{"formula": "NaGa2Br3", "sg": "I4/mmm, #139", "xc": "r²SCAN+rVV10", "in-plane (ab) hole effective mass [mₑ]": 0.29, "hole effective mass along the c axis [mₑ]": 34}
{"formula": "Pd2Au6Sn", "sg": "P4_2/mnm, #136", "xc": "r2SCAN", "Drude plasma energy ħΩ_p [eV]": 5.35, "Fermi velocity v_F (rms) [×10⁵ m/s]": 7.43, "interconnect figure of merit ρλ [×10⁻¹⁶ Ω m²]": 14.0, "lowest free-carrier plasma energy [eV]": 4.76, "ω_p,max [eV]": 6.37, "resistivity × MFP along the best axis [×10⁻¹⁶ Ω m²]": 10.9}
{"formula": "CaRh2Sn2", "sg": "I4/mmm", "xc": "r2SCAN", "average volume of calcium atoms by Bader partitioning [Å³]": 15.0, "average volume of rhodium atoms by Bader partitioning [Å³]": 22.3, "average volume of tin atoms by Bader partitioning [Å³]": 24.4}
{"formula": "Y8AsP3Te3", "sg": "R-3m", "xc": "r²SCAN+rVV10", "ρλ along the worst axis [×10⁻¹⁶ Ω m²]": 65.0}
{"formula": "Li2SrP2O7", "sg": "R32", "xc": "r²SCAN+SOC", "r2SCAN-calculated gap including spin-orbit effects [eV]": 5.66}
{"formula": "YScN2", "sg": "R-3m", "xc": "HSE06", "calculated band gap [eV]": 0.95}
{"formula": "MgPdGa2", "sg": "Cmcm, #63", "xc": "r2SCAN", "atomic volume [A^3/atom]": 16.9}
{"formula": "ZnFeAlO4", "sg": "Imma, #74", "xc": "r²SCAN+U", "VB1–VB2 splitting in the spin channel of the VBM [eV]": 0.11}